orthorhombic CrCoRh2 (Pmmm) was studied in DFT-r2SCAN, where its real part of the relative permittivity at 633 nm equals -11 and its absorptive part ε_2 of the complex permittivity for 633 nm light equals 28.